First-principles data

r2SCAN gives Ti3InO (Pm-3m) a 2p orbital population per O atom (occupied states) of 4.9 and an EF-referenced center of mass of the occupied O 2p partial DOS of -7.64 eV.

HSE06 gives C16H14NPS2 (Pc) a theoretical Eg of 3.8 eV.

r2SCAN+rVV10 gives BiSb3Te6 (Cm) a CB effective mass mn* within the layers of 0.14 m₀, a density-of-states mass of conduction electrons of 0.25 m₀, a conduction-band effective DOS at 300 K of 3.1e+18 cm^-3, an energy offset of the second conduction band from the first of 0.11 eV, a hole mass of 0.15 m₀ and an effective hole mass in the layer plane of 0.12 m₀.

r2SCAN predicts that Ba2Mg4GeSi3 (P-4m2) has a real part of the dielectric function at 633 nm of 10 and an Im(ε) at 633 nm of 9.7.

r2SCAN gives MoSi2-type HfPd2 a ⟨V_Bader⟩(Hf) of 12.9 Å³ and a ⟨V_Bader⟩(Pd) of 18.8 Å³.

r2SCAN gives RhAuZn4 (Immm) a lightness in the CIE L*a*b* color space of 77, an a* (CIELAB colour) of 2, a b* of 8 and a C* of 8.

r2SCAN predicts that beta-LiPb has a Pb 6s PDOS at EF (states/eV/Pb atom) of 0.071 and a Pb 6p PDOS at EF (states/eV/Pb atom) of 0.53.

r2SCAN predicts that HfPt2Au (Pmmn) has an imaginary dielectric function ε2 (interband only) at 3 eV of 17 and an imaginary dielectric function ε2 (interband only) at 5 eV of 13.